First-principles data

e + TiFCl$_3$ → Cl + TiFCl$_2$+ + 2e (dissociative ionization, gas phase) by PBE0-D3(BJ)//ωB97X-D3(BJ) (remark: not checked against measurements) → thermochemical threshold energy at 0 K 12.95 eV
the gas-phase ion-pair formation e⁻ + RuCl3(OH) → RuCl3⁺ + OH⁻ + e⁻ by PBE0-D3(BJ)//ωB97X-D3(BJ) (remark: not checked against measurements) → thermochemical threshold energy at 0 K 10.41 eV
CClI + H⁻ channel of DEA to gaseous CHClI by ωB97M-V//ωB97X-D3(BJ) (remark: not checked against measurements) → thermochemical threshold energy at 0 K 3.03 eV
dissociative ionization of gaseous MoCl(CO)5 into Mo(CO)5 + Cl⁺ + 2 e⁻ by electron impact by ωB97M-V//ωB97X-D3(BJ) (remark: not checked against measurements) → thermochemical threshold energy at 0 K 15.81 eV
gas-phase dissociative electron attachment e⁻ + Ru(dmbd)(CO) → Ru(dmbd)⁻ + CO, dmbd: 2,3-dimethylbutadiene by PBE0-D3(BJ)//ωB97X-D3(BJ) (remark: not checked against measurements) → thermochemical threshold energy at 0 K 2.06 eV
gas-phase dissociative ionization e⁻ + InPhCl2 → InCl2 + Ph⁺ + 2 e⁻ by r²SCAN-D4//ωB97X-D3(BJ) (remark: not checked against measurements) → thermochemical threshold energy at 0 K 11.04 eV
dissociative electron attachment to gas-phase SiH$_3$OO producing O$_2$⁻ and SiH$_3$, parent molecule: silylperoxyl radical by r²SCAN-D4//ωB97X-D3(BJ) (remark: not checked against measurements) → thermochemical threshold energy at 0 K 1.60 eV
gas-phase dissociative electron attachment e⁻ + ZnEt(OMe) → Zn(OMe) + C2H5⁻ by PBE0-D3(BJ)//ωB97X-D3(BJ) (remark: not checked against measurements) → thermochemical threshold energy at 0 K 3.21 eV
gas-phase dissociative electron attachment e⁻ + SnCl2(OtBu) → SnCl2 + OtBu⁻ by PBE0-D3(BJ)//ωB97X-D3(BJ) (remark: not checked against measurements) → thermochemical threshold energy at 0 K -0.29 eV
the gas-phase dissociative electron attachment e⁻ + AlMe2Br → AlMe2⁻ + Br by B2GP-PLYP-D3(BJ)//ωB97X-D3(BJ) (remark: not checked against measurements) → thermochemical threshold energy at 0 K 3.74 eV
gas-phase dissociative electron attachment e⁻ + nPrSH → C2H5 + CH2SH⁻, parent molecule: 1-propanethiol by PBE0-D3(BJ)//ωB97X-D3(BJ) (remark: not checked against measurements) → thermochemical threshold energy at 0 K 2.91 eV
the gas-phase dissociative ionization e⁻ + n-C3F7I → CF3CF2CFI⁺ + F + 2 e⁻, parent molecule: heptafluoro-1-iodopropane by r²SCAN-D4//ωB97X-D3(BJ) → thermochemical threshold energy at 0 K 13.23 eV
gas-phase reaction e + WOBr$_3$ → WOBr$_2$ + Br⁺ + 2e by CCSD(T)//ωB97X-D3(BJ) (remark: not checked against measurements; some of this molecule's thresholds have a large triples correction; a ground state's spin is unsure) → thermochemical threshold energy at 0 K 14.80 eV
electron-impact ion-pair formation from gas-phase TaCl$_4$(OSiH$_3$) giving TaCl$_3$(OSiH$_3$)⁺ and Cl⁻ by B2GP-PLYP-D3(BJ)//ωB97X-D3(BJ) (remark: not checked against measurements) → thermochemical threshold energy at 0 K 6.83 eV
gas-phase dissociative electron attachment e⁻ + MoOCl(OEt) → MoOCl⁻ + OEt by B2GP-PLYP-D3(BJ)//ωB97X-D3(BJ) (remark: not checked against measurements; a ground state's spin is unsure; a structure keeps a stray imaginary mode) → thermochemical threshold energy at 0 K 2.79 eV
e + AlF(NH$_2$) → F + Al(NH$_2$)+ + 2e (dissociative ionization, gas phase) by PBE0-D3(BJ)//ωB97X-D3(BJ) (remark: not checked against measurements) → thermochemical threshold energy at 0 K 13.23 eV
gas-phase dissociative ionization e⁻ + InMe2Et → InMeEt⁺ + CH3 + 2 e⁻ by ωB97M-V//ωB97X-D3(BJ) (remark: not checked against measurements) → thermochemical threshold energy at 0 K 8.46 eV
gas-phase ion-pair formation e⁻ + nPrNH2 → CH3CH2CHNH2⁺ + H⁻ + e⁻, parent molecule: propylamine by ωB97M-V//ωB97X-D3(BJ) (remark: not checked against measurements) → thermochemical threshold energy at 0 K 8.58 eV
gas-phase dissociative electron attachment e⁻ + Hf(MeCp)2Me(OMe) → Hf(MeCp)2Me + OCH3⁻ by PBE0-D3(BJ)//ωB97X-D3(BJ) (remark: not checked against measurements) → thermochemical threshold energy at 0 K 3.02 eV
Cl atom elimination from SnOCl$_2$ upon gas-phase electron capture to leave the SnOCl⁻ anion by B2GP-PLYP-D3(BJ)//ωB97X-D3(BJ) (remark: not checked against measurements) → thermochemical threshold energy at 0 K -0.53 eV
gas-phase ion-pair formation e⁻ + Si(vinyl)Cl3 → Si(vinyl)Cl2⁺ + Cl⁻ + e⁻ by PBE0-D3(BJ)//ωB97X-D3(BJ) (remark: not checked against measurements) → thermochemical threshold energy at 0 K 8.27 eV
H atom elimination from TeH(SiH$_3$) upon gas-phase electron capture to leave the Te(SiH$_3$)⁻ anion by CCSD(T)//ωB97X-D3(BJ) (remark: not checked against measurements) → thermochemical threshold energy at 0 K 0.34 eV
the gas-phase dissociative ionization e⁻ + WCl2Br3 → WCl2Br2⁺ + Br + 2 e⁻ by ωB97M-V//ωB97X-D3(BJ) (remark: not checked against measurements) → thermochemical threshold energy at 0 K 9.97 eV
the gas-phase dissociative ionization e⁻ + AlMe2(AsH3) → AlMe2⁺ + AsH3 + 2 e⁻ by PBE0-D3(BJ)//ωB97X-D3(BJ) (remark: not checked against measurements) → thermochemical threshold energy at 0 K 6.57 eV
gas-phase dissociative ionization e⁻ + MoCp(NH2)2 → MoCp(NH2)⁺ + NH2 + 2 e⁻ by ωB97M-V//ωB97X-D3(BJ) (remark: not checked against measurements; a ground state's spin is unsure) → thermochemical threshold energy at 0 K 9.19 eV
the gas-phase dissociative ionization e⁻ + Ru(dmae)2 → Ru(dmae)⁺ + dmae + 2 e⁻, dmae: 2-dimethylaminoethoxo by PBE0-D3(BJ)//ωB97X-D3(BJ) (remark: not checked against measurements; a ground state's spin is unsure) → thermochemical threshold energy at 0 K 10.55 eV
e + RhS$_2$ → S + RhS+ + 2e (dissociative ionization, gas phase) by ωB97M-V//ωB97X-D3(BJ) (remark: not checked against measurements; unsure, as CCSD(T) disagrees; a ground state's spin is unsure; a species has a lower, rearranged form) → thermochemical threshold energy at 0 K 11.15 eV
electron-impact ion-pair formation from gas-phase TaH$_2$F giving TaHF⁺ and H⁻ by ωB97M-V//ωB97X-D3(BJ) (remark: not checked against measurements) → thermochemical threshold energy at 0 K 10.11 eV
gas-phase dissociative ionization e⁻ + Ta(NtBu)Br3 → TaBr3 + NtBu⁺ (rearranged) + 2 e⁻ by r²SCAN-D4//ωB97X-D3(BJ) (remark: not checked against measurements; a ground state's spin is unsure) → thermochemical threshold energy at 0 K 12.17 eV
the gas-phase dissociative electron attachment e⁻ + MgH(OEt) → Mg(OEt)⁻ + H by PBE0-D3(BJ)//ωB97X-D3(BJ) (remark: not checked against measurements) → thermochemical threshold energy at 0 K 1.60 eV
WBr + Br⁻ channel of DEA to gaseous WBr$_2$ by r²SCAN-D4//ωB97X-D3(BJ) (remark: not checked against measurements) → thermochemical threshold energy at 0 K 0.62 eV
e + SiHBrI$_2$ → H + SiBrI$_2$+ + 2e (dissociative ionization, gas phase) by CCSD(T)//ωB97X-D3(BJ) (remark: not checked against measurements) → thermochemical threshold energy at 0 K 10.92 eV